PBEsol ΔSCF on r2SCAN+rVV10 geometries run on clean (110) surface of tungsten, surface W atom (bonded to 2 H and 10 W, and to C of the adsorbate; level with the adsorbate-free surface's top heavy atom) beside reacted Hf(NMe2)4 (split into C8H23HfN4 (on W) and H (on W)), areal coverage of 0.88 per square nanometer (remark: its lab check passed, but had no case like this; other products may be lower) finished: core-level W 4f7/2 binding energy (from the Fermi level, calibrated to one measured line) = 31.31 eV, core-level W 4f7/2 binding-energy shift (relative to the substrate's own line) = -0.08 eV